First-principles data

With hybrid DFT (HSE06), we obtain for CsIBr in #139 a theoretical minimum direct band gap of 2.83 eV.